r2SCAN meta-GGA gives K8Os3Nb5O24 [Pm-3m] an energy lowering from the trial's own spin structure to the most stable one found, whether collinear or non-collinear of 38.5 meV per magnetic atom, an energy gain of noncollinear order at fixed geometry of 22.8 meV per magnetic atom, a relative spin angle θ for the closest neighbors that are not collinear of 120 °, a noncollinear stabilization energy relative to the most stable collinear configuration of 21.9 meV per magnetic atom, a noncoplanar stabilization energy relative to the most stable coplanar or collinear spin configuration of 0.0 meV per magnetic atom and an energy of the FM state above the lowest magnetic order (collinear or noncollinear) of 164 meV per magnetic atom.

r2SCAN+U predicts that Fe3MoO6 [P-1] has an energy lowering from the trial's own spin structure to the most stable one found, whether collinear or non-collinear of 0.0 meV per magnetic atom, an energy gain of noncollinear order at fixed geometry of 0.0 meV per magnetic atom, a noncollinear stabilization energy relative to the most stable collinear configuration of 0.0 meV per magnetic atom, a noncoplanar stabilization energy relative to the most stable coplanar or collinear spin configuration of 0.0 meV per magnetic atom, an energy of the FM state above the lowest magnetic order (collinear or noncollinear) of 252 meV per magnetic atom and a net magnetization after relaxing the spin orientations of 0.22 T.

r2SCAN+U gives Cu3O2(BO3) [P21/c] an energy lowering from the trial's own spin structure to the most stable one found, whether collinear or non-collinear of 0.0 meV per magnetic atom, an energy gain of noncollinear order at fixed geometry of 0.0 meV per magnetic atom, a noncollinear stabilization energy relative to the most stable collinear configuration of 0.0 meV per magnetic atom, a noncoplanar stabilization energy relative to the most stable coplanar or collinear spin configuration of 0.0 meV per magnetic atom, an energy of the FM state above the lowest magnetic order (collinear or noncollinear) of 9 meV per magnetic atom and a net magnetization after relaxing the spin orientations of 0.00 T.

r2SCAN meta-GGA predicts that CsAg2Fe3F12 [P1] has an energy lowering from the trial's own spin structure to the most stable one found, whether collinear or non-collinear of 10.3 meV per magnetic atom, an energy gain of noncollinear order at fixed geometry of 9.1 meV per magnetic atom, a relative spin angle θ for the closest neighbors that are not collinear of 125 °, a noncollinear stabilization energy relative to the most stable collinear configuration of 10.3 meV per magnetic atom, a noncoplanar stabilization energy relative to the most stable coplanar or collinear spin configuration of 0.0 meV per magnetic atom and an energy of the FM state above the lowest magnetic order (collinear or noncollinear) of 90 meV per magnetic atom.

r2SCAN+U predicts that CaCuO2 [C2] has an energy lowering from the trial's own spin structure to the most stable one found, whether collinear or non-collinear of 0.0 meV per magnetic atom, an energy gain of noncollinear order at fixed geometry of 0.0 meV per magnetic atom, a noncollinear stabilization energy relative to the most stable collinear configuration of 0.0 meV per magnetic atom, a noncoplanar stabilization energy relative to the most stable coplanar or collinear spin configuration of 0.0 meV per magnetic atom, a net magnetization after relaxing the spin orientations of 0.00 T and a net magnetisation per magnetic atom with non-collinear spins allowed of 0.00 μ_B.

r2SCAN+U gives MgTi3V9O16 [R-3m] an energy lowering from the trial's own spin structure to the most stable one found, whether collinear or non-collinear of 12.4 meV per magnetic atom, an energy gain of noncollinear order at fixed geometry of 17.6 meV per magnetic atom, a relative spin angle θ for the closest neighbors that are not collinear of 120 °, a noncollinear stabilization energy relative to the most stable collinear configuration of 12.4 meV per magnetic atom, a noncoplanar stabilization energy relative to the most stable coplanar or collinear spin configuration of 0.0 meV per magnetic atom and an energy of the FM state above the lowest magnetic order (collinear or noncollinear) of 228 meV per magnetic atom.

r2SCAN+U gives BaFe4O4(AsO4)2 [R3m] an energy lowering from the trial's own spin structure to the most stable one found, whether collinear or non-collinear of 9.7 meV per magnetic atom, an energy gain of noncollinear order at fixed geometry of 12.5 meV per magnetic atom, a relative spin angle θ for the closest neighbors that are not collinear of 120 °, a noncollinear stabilization energy relative to the most stable collinear configuration of 9.7 meV per magnetic atom, a noncoplanar stabilization energy relative to the most stable coplanar or collinear spin configuration of 0.0 meV per magnetic atom and an energy of the FM state above the lowest magnetic order (collinear or noncollinear) of 175 meV per magnetic atom.

r2SCAN+U gives Cu3FeRh4O9 [P-6m2] an energy lowering from the trial's own spin structure to the most stable one found, whether collinear or non-collinear of 25.4 meV per magnetic atom, an energy gain of noncollinear order at fixed geometry of 25.3 meV per magnetic atom, a relative spin angle θ for the closest neighbors that are not collinear of 120 °, a noncollinear stabilization energy relative to the most stable collinear configuration of 21.9 meV per magnetic atom, a noncoplanar stabilization energy relative to the most stable coplanar or collinear spin configuration of 0.0 meV per magnetic atom and a net magnetization after relaxing the spin orientations of 0.00 T.

r2SCAN meta-GGA gives SrTiIrO6 [P312] an energy lowering from the trial's own spin structure to the most stable one found, whether collinear or non-collinear of 3.2 meV per magnetic atom, an energy gain of noncollinear order at fixed geometry of 3.6 meV per magnetic atom, a relative spin angle θ for the closest neighbors that are not collinear of 120 °, a noncollinear stabilization energy relative to the most stable collinear configuration of 3.2 meV per magnetic atom, a noncoplanar stabilization energy relative to the most stable coplanar or collinear spin configuration of 0.0 meV per magnetic atom and a net magnetization after relaxing the spin orientations of 0.00 T.

r2SCAN+U gives Cu6HfO8 [Fm-3m] an energy lowering from the trial's own spin structure to the most stable one found, whether collinear or non-collinear of 0.0 meV per magnetic atom, an energy gain of noncollinear order at fixed geometry of 1.5 meV per magnetic atom, a noncollinear stabilization energy relative to the most stable collinear configuration of 0.0 meV per magnetic atom, a noncoplanar stabilization energy relative to the most stable coplanar or collinear spin configuration of 0.0 meV per magnetic atom, an energy of the FM state above the lowest magnetic order (collinear or noncollinear) of 52 meV per magnetic atom and a net magnetization after relaxing the spin orientations of 0.00 T.

r2SCAN+U+rVV10 gives MnFe6In4AlO18 [Amm2] an energy lowering from the trial's own spin structure to the most stable one found, whether collinear or non-collinear of 1.3 meV per magnetic atom, an energy gain of noncollinear order at fixed geometry of 0.7 meV per magnetic atom, a noncollinear stabilization energy relative to the most stable collinear configuration of 0.0 meV per magnetic atom, a noncoplanar stabilization energy relative to the most stable coplanar or collinear spin configuration of 0.0 meV per magnetic atom, an energy of the FM state above the lowest magnetic order (collinear or noncollinear) of 164 meV per magnetic atom and a net magnetization after relaxing the spin orientations of 0.00 T.

r2SCAN+rVV10 predicts that Li2Mn2Te3 [P-3m1] has an energy lowering from the trial's own spin structure to the most stable one found, whether collinear or non-collinear of 8.1 meV per magnetic atom, an energy gain of noncollinear order at fixed geometry of 6.3 meV per magnetic atom, a relative spin angle θ for the closest neighbors that are not collinear of 120 °, a noncollinear stabilization energy relative to the most stable collinear configuration of 6.8 meV per magnetic atom, a noncoplanar stabilization energy relative to the most stable coplanar or collinear spin configuration of 0.0 meV per magnetic atom and an energy of the FM state above the lowest magnetic order (collinear or noncollinear) of 91 meV per magnetic atom.

r2SCAN+U predicts that Li4Mn8Fe3AlO16 [P-4m2] has an energy lowering from the trial's own spin structure to the most stable one found, whether collinear or non-collinear of 17.1 meV per magnetic atom, an energy gain of noncollinear order at fixed geometry of 15.0 meV per magnetic atom, a relative spin angle θ for the closest neighbors that are not collinear of 123 °, a noncollinear stabilization energy relative to the most stable collinear configuration of 17.1 meV per magnetic atom, a noncoplanar stabilization energy relative to the most stable coplanar or collinear spin configuration of 0.0 meV per magnetic atom and an energy of the FM state above the lowest magnetic order (collinear or noncollinear) of 215 meV per magnetic atom.

r2SCAN+U predicts that MoTcO5 [C2] has an energy lowering from the trial's own spin structure to the most stable one found, whether collinear or non-collinear of 0.0 meV per magnetic atom, an energy gain of noncollinear order at fixed geometry of 0.0 meV per magnetic atom, a noncollinear stabilization energy relative to the most stable collinear configuration of 0.0 meV per magnetic atom, a noncoplanar stabilization energy relative to the most stable coplanar or collinear spin configuration of 0.0 meV per magnetic atom, a net magnetization after relaxing the spin orientations of 0.00 T and a net magnetisation per magnetic atom with non-collinear spins allowed of 0.00 μ_B.

r2SCAN meta-GGA predicts that Sr11Ru10O33 [P-1] has an energy lowering from the trial's own spin structure to the most stable one found, whether collinear or non-collinear of 0.0 meV per magnetic atom, an energy gain of noncollinear order at fixed geometry of 0.0 meV per magnetic atom, a noncollinear stabilization energy relative to the most stable collinear configuration of 0.0 meV per magnetic atom, a noncoplanar stabilization energy relative to the most stable coplanar or collinear spin configuration of 0.0 meV per magnetic atom, an energy of the FM state above the lowest magnetic order (collinear or noncollinear) of 5 meV per magnetic atom and a net magnetization after relaxing the spin orientations of 0.00 T.

r2SCAN+rVV10 gives AgFe2SnC2O4F12 [C2/m] an energy lowering from the trial's own spin structure to the most stable one found, whether collinear or non-collinear of 0.7 meV per magnetic atom, an energy gain of noncollinear order at fixed geometry of 0.0 meV per magnetic atom, a noncollinear stabilization energy relative to the most stable collinear configuration of 0.0 meV per magnetic atom, a noncoplanar stabilization energy relative to the most stable coplanar or collinear spin configuration of 0.0 meV per magnetic atom, a net magnetization after relaxing the spin orientations of 0.00 T and a net magnetisation per magnetic atom with non-collinear spins allowed of 0.00 μ_B.

r2SCAN+U predicts that Li3MnNb3O7 [P3m1] has an energy lowering from the trial's own spin structure to the most stable one found, whether collinear or non-collinear of 27.0 meV per magnetic atom, an energy gain of noncollinear order at fixed geometry of 40.8 meV per magnetic atom, a relative spin angle θ for the closest neighbors that are not collinear of 120 °, a noncollinear stabilization energy relative to the most stable collinear configuration of 27.0 meV per magnetic atom, a noncoplanar stabilization energy relative to the most stable coplanar or collinear spin configuration of 0.0 meV per magnetic atom and an energy of the FM state above the lowest magnetic order (collinear or noncollinear) of 331 meV per magnetic atom.

r2SCAN+U+rVV10 predicts that Fe3S2I5 [I-4] has an energy lowering from the trial's own spin structure to the most stable one found, whether collinear or non-collinear of 0.0 meV per magnetic atom, an energy gain of noncollinear order at fixed geometry of 0.0 meV per magnetic atom, a noncollinear stabilization energy relative to the most stable collinear configuration of 0.0 meV per magnetic atom, a noncoplanar stabilization energy relative to the most stable coplanar or collinear spin configuration of 0.0 meV per magnetic atom, an energy of the FM state above the lowest magnetic order (collinear or noncollinear) of 181 meV per magnetic atom and a net magnetization after relaxing the spin orientations of 0.00 T.

r2SCAN+U predicts that Cu2ZnO4 [Fd-3m] has an energy lowering from the trial's own spin structure to the most stable one found, whether collinear or non-collinear of 0.9 meV per magnetic atom, an energy gain of noncollinear order at fixed geometry of 0.9 meV per magnetic atom, a noncollinear stabilization energy relative to the most stable collinear configuration of 0.9 meV per magnetic atom and an energy of the FM state above the lowest magnetic order (collinear or noncollinear) of 1 meV per magnetic atom.

r2SCAN meta-GGA predicts that Na4Sr4Ti3GeRu4O24 [P-43m] has an energy lowering from the trial's own spin structure to the most stable one found, whether collinear or non-collinear of 52.6 meV per magnetic atom, an energy gain of noncollinear order at fixed geometry of 15.7 meV per magnetic atom, a noncollinear stabilization energy relative to the most stable collinear configuration of 0.0 meV per magnetic atom, a noncoplanar stabilization energy relative to the most stable coplanar or collinear spin configuration of 0.0 meV per magnetic atom, an energy of the FM state above the lowest magnetic order (collinear or noncollinear) of 189 meV per magnetic atom and a net magnetization after relaxing the spin orientations of 0.00 T.

r2SCAN meta-GGA gives Mg2CrO4 [Pbcm] an energy lowering from the trial's own spin structure to the most stable one found, whether collinear or non-collinear of 0.0 meV per magnetic atom, an energy gain of noncollinear order at fixed geometry of 0.0 meV per magnetic atom, a noncollinear stabilization energy relative to the most stable collinear configuration of 0.0 meV per magnetic atom, a noncoplanar stabilization energy relative to the most stable coplanar or collinear spin configuration of 0.0 meV per magnetic atom, a net magnetization after relaxing the spin orientations of 0.00 T and a net magnetisation per magnetic atom with non-collinear spins allowed of 0.00 μ_B.

r2SCAN+U predicts that Ba2CoFe2O7 [P-421m] has an energy lowering from the trial's own spin structure to the most stable one found, whether collinear or non-collinear of 1.7 meV per magnetic atom, an energy gain of noncollinear order at fixed geometry of 1.7 meV per magnetic atom, a relative spin angle θ for the closest neighbors that are not collinear of 149 °, a noncollinear stabilization energy relative to the most stable collinear configuration of 1.7 meV per magnetic atom, a noncoplanar stabilization energy relative to the most stable coplanar or collinear spin configuration of 1.7 meV per magnetic atom and an energy of the FM state above the lowest magnetic order (collinear or noncollinear) of 275 meV per magnetic atom.

r2SCAN meta-GGA predicts that YFeO3 [P63cm] has an energy lowering from the trial's own spin structure to the most stable one found, whether collinear or non-collinear of 2.9 meV per magnetic atom, an energy gain of noncollinear order at fixed geometry of 14.7 meV per magnetic atom, a relative spin angle θ for the closest neighbors that are not collinear of 120 °, a noncollinear stabilization energy relative to the most stable collinear configuration of 2.9 meV per magnetic atom, a noncoplanar stabilization energy relative to the most stable coplanar or collinear spin configuration of 0.0 meV per magnetic atom and an energy of the FM state above the lowest magnetic order (collinear or noncollinear) of 207 meV per magnetic atom.

r2SCAN+U gives Sr8Ti5Re3O24 [P-1] an energy lowering from the trial's own spin structure to the most stable one found, whether collinear or non-collinear of 16.0 meV per magnetic atom, an energy gain of noncollinear order at fixed geometry of 15.0 meV per magnetic atom, a relative spin angle θ for the closest neighbors that are not collinear of 131 °, a noncollinear stabilization energy relative to the most stable collinear configuration of 16.0 meV per magnetic atom, a noncoplanar stabilization energy relative to the most stable coplanar or collinear spin configuration of 0.0 meV per magnetic atom and an energy of the FM state above the lowest magnetic order (collinear or noncollinear) of 154 meV per magnetic atom.

r2SCAN meta-GGA predicts that Ba3Y2Ir2O12 [Pn-3m] has an energy lowering from the trial's own spin structure to the most stable one found, whether collinear or non-collinear of 6.6 meV per magnetic atom, an energy gain of noncollinear order at fixed geometry of 2.9 meV per magnetic atom, a relative spin angle θ for the closest neighbors that are not collinear of 123 °, a noncollinear stabilization energy relative to the most stable collinear configuration of 2.8 meV per magnetic atom, a noncoplanar stabilization energy relative to the most stable coplanar or collinear spin configuration of 2.8 meV per magnetic atom and a net magnetization after relaxing the spin orientations of 0.00 T.

r2SCAN+U gives Ti2VO5 [C2/c] an energy lowering from the trial's own spin structure to the most stable one found, whether collinear or non-collinear of 0.0 meV per magnetic atom, an energy gain of noncollinear order at fixed geometry of 0.0 meV per magnetic atom, a noncollinear stabilization energy relative to the most stable collinear configuration of 0.0 meV per magnetic atom, a noncoplanar stabilization energy relative to the most stable coplanar or collinear spin configuration of 0.0 meV per magnetic atom, an energy of the FM state above the lowest magnetic order (collinear or noncollinear) of 4 meV per magnetic atom and a net magnetization after relaxing the spin orientations of 0.00 T.

r2SCAN+U predicts that Mn7Ti4O18 [P3] has an energy lowering from the trial's own spin structure to the most stable one found, whether collinear or non-collinear of 5.9 meV per magnetic atom, an energy gain of noncollinear order at fixed geometry of 7.8 meV per magnetic atom, a noncollinear stabilization energy relative to the most stable collinear configuration of 5.9 meV per magnetic atom, a noncoplanar stabilization energy relative to the most stable coplanar or collinear spin configuration of 0.0 meV per magnetic atom and an energy of the FM state above the lowest magnetic order (collinear or noncollinear) of 73 meV per magnetic atom.

r2SCAN+U predicts that Li4MnO3 [P63/mmc] has an energy lowering from the trial's own spin structure to the most stable one found, whether collinear or non-collinear of 9.8 meV per magnetic atom, an energy gain of noncollinear order at fixed geometry of 12.5 meV per magnetic atom, a relative spin angle θ for the closest neighbors that are not collinear of 120 °, a noncollinear stabilization energy relative to the most stable collinear configuration of 9.8 meV per magnetic atom, a noncoplanar stabilization energy relative to the most stable coplanar or collinear spin configuration of 0.0 meV per magnetic atom and an energy of the FM state above the lowest magnetic order (collinear or noncollinear) of 133 meV per magnetic atom.

r2SCAN meta-GGA gives Nb2V5O10 [P-1] an energy lowering from the trial's own spin structure to the most stable one found, whether collinear or non-collinear of 0.0 meV per magnetic atom, an energy gain of noncollinear order at fixed geometry of 0.0 meV per magnetic atom, a noncollinear stabilization energy relative to the most stable collinear configuration of 0.0 meV per magnetic atom, a noncoplanar stabilization energy relative to the most stable coplanar or collinear spin configuration of 0.0 meV per magnetic atom, an energy of the FM state above the lowest magnetic order (collinear or noncollinear) of 253 meV per magnetic atom and a net magnetization after relaxing the spin orientations of 0.00 T.

r2SCAN+U gives Fe4Mo3O15 [P3] an energy lowering from the trial's own spin structure to the most stable one found, whether collinear or non-collinear of 8.8 meV per magnetic atom, an energy gain of noncollinear order at fixed geometry of 11.3 meV per magnetic atom, a noncollinear stabilization energy relative to the most stable collinear configuration of 7.9 meV per magnetic atom, a noncoplanar stabilization energy relative to the most stable coplanar or collinear spin configuration of 0.0 meV per magnetic atom and an energy of the FM state above the lowest magnetic order (collinear or noncollinear) of 149 meV per magnetic atom.

r2SCAN+U predicts that Bi2CoMnO6 [C2/c] has an energy lowering from the trial's own spin structure to the most stable one found, whether collinear or non-collinear of 0.0 meV per magnetic atom, an energy gain of noncollinear order at fixed geometry of 0.0 meV per magnetic atom, a noncollinear stabilization energy relative to the most stable collinear configuration of 0.0 meV per magnetic atom, a noncoplanar stabilization energy relative to the most stable coplanar or collinear spin configuration of 0.0 meV per magnetic atom, an energy of the FM state above the lowest magnetic order (collinear or noncollinear) of 0.0 meV per magnetic atom and a net magnetization after relaxing the spin orientations of 0.59 T.

r2SCAN meta-GGA gives LaFeO3 [Cmcm] an energy lowering from the trial's own spin structure to the most stable one found, whether collinear or non-collinear of 11.0 meV per magnetic atom, an energy gain of noncollinear order at fixed geometry of 4.3 meV per magnetic atom, a relative spin angle θ for the closest neighbors that are not collinear of 113 °, a noncollinear stabilization energy relative to the most stable collinear configuration of 8.6 meV per magnetic atom, a noncoplanar stabilization energy relative to the most stable coplanar or collinear spin configuration of 0.0 meV per magnetic atom and a net magnetization after relaxing the spin orientations of 0.00 T.